Calculated properties

Within DFT-PBEsol, a lead substitutional on tantalum in double perovskite strontium aluminum tantalate (1 in every 4 substituted) is found to have a unit cell dimension a of 7.825 Å, a ⟨d⟩ from the doped site to its 6 NNs of 2.112 Å and a ΔV/V (per-atom volumes) of 2.154 %.
A zinc substitutional on gallium in GaAl4As2Sb3 (R3m, rhombohedral) (doped with 25% zinc) was studied in DFT-r2SCAN, where its unit cell dimension a equals 4.208 Å, its unit-cell edge length c equals 51.96 Å, its ⟨d⟩ from the doped site to its 4 NNs equals 2.594 Å and its ΔV/V (per-atom volumes) equals -0.297 %.